Computed values

With r2SCAN, we obtain for RhS2 [Pa-3] a root-mean-square displacement of Rh along one axis at 0 K of 0.036 Å and a root-mean-square displacement of S along one axis at 0 K of 0.047 Å.

With r2SCAN, we obtain for Ba3LaInO6 [R-3c] a root-mean-square displacement of Ba along one axis at 0 K of 0.037 Å, a root-mean-square displacement of La along one axis at 0 K of 0.034 Å, a root-mean-square displacement of In along one axis at 0 K of 0.033 Å and a root-mean-square displacement of O along one axis at 0 K of 0.064 Å.